Within G₀W₀@r2SCAN (with r2SCAN's spin-orbit coupling added), MgSnN2 (space group Pna21) is found to have a theoretical excess of the least direct gap over the band gap by G0W0 with spin-orbit coupling of 0.00 eV.
cubic AcAlO$_3$ (space group Pm-3m) was studied in G₀W₀@r2SCAN (with r2SCAN's spin-orbit coupling added), where its theoretical excess of the least direct gap over the band gap by G0W0 with spin-orbit coupling equals 0.00 eV.
monoclinic MgCd$_2$Te$_3$ (space group Cc) was studied in G₀W₀@r2SCAN (with r2SCAN's spin-orbit coupling added), where its theoretical excess of the least direct gap over the band gap by G0W0 with spin-orbit coupling equals 0.00 eV.
TiSnO4 (space group Cmmm) was studied in G₀W₀@r2SCAN (with r2SCAN's spin-orbit coupling added), where its theoretical excess of the least direct gap over the band gap by G0W0 with spin-orbit coupling equals 0.00 eV.
Within G₀W₀@r2SCAN (with r2SCAN's spin-orbit coupling added), orthorhombic BaAu$_2$SnS$_4$ (space group C222$_1$) is found to have a theoretical excess of the least direct gap over the band gap by G0W0 with spin-orbit coupling of 0.38 eV.
Within G₀W₀@r2SCAN (with r2SCAN's spin-orbit coupling added), cubic PbTiO3 (space group Pm-3m) is found to have a theoretical excess of the least direct gap over the band gap by G0W0 with spin-orbit coupling of 0.02 eV.
Within G₀W₀@r2SCAN (with r2SCAN's spin-orbit coupling added), monoclinic Ba$_2$LaBiO$_6$ (space group C2/m) is found to have a theoretical excess of the least direct gap over the band gap by G0W0 with spin-orbit coupling of 0.27 eV.
tetragonal Ag₂MgSiTe₄ (space group I4̄2m, no. 121) was studied in G₀W₀@r2SCAN (with r2SCAN's spin-orbit coupling added), where its theoretical excess of the least direct gap over the band gap by G0W0 with spin-orbit coupling equals 0.00 eV.